Computed values

LaZnAl₃ [I4̄m2]; r²SCAN; ωp: 3.49 eV; square root of the mean-square Fermi velocity: 6.07 ×10⁵ m/s; resistivity–mean free path product (ρλ): 26.2 ×10⁻¹⁶ Ω m²; minimum plasma frequency: 3.17 eV; largest principal plasma frequency: 3.63 eV; product of resistivity and electron mean free path along the most favourable axis: 25.1 ×10⁻¹⁶ Ω m²
YFe₆Ga₆ [Immm]; r²SCAN; ωp: 3.11 eV; square root of the mean-square Fermi velocity: 3.59 ×10⁵ m/s; resistivity–mean free path product (ρλ): 21.8 ×10⁻¹⁶ Ω m²; minimum plasma frequency: 2.56 eV; largest principal plasma frequency: 3.90 eV; product of resistivity and electron mean free path along the most favourable axis: 16.7 ×10⁻¹⁶ Ω m²
Mg₃Ni₆Ga₂ [Im3̄m]; r²SCAN; ωp: 3.69 eV; square root of the mean-square Fermi velocity: 3.89 ×10⁵ m/s; resistivity–mean free path product (ρλ): 14.8 ×10⁻¹⁶ Ω m²
AgGa2Al6 [C2/c]; r²SCAN; ωp: 5.70 eV; square root of the mean-square Fermi velocity: 7.72 ×10⁵ m/s; resistivity–mean free path product (ρλ): 12.6 ×10⁻¹⁶ Ω m²; minimum plasma frequency: 5.43 eV; largest principal plasma frequency: 5.94 eV; product of resistivity and electron mean free path along the most favourable axis: 12.2 ×10⁻¹⁶ Ω m²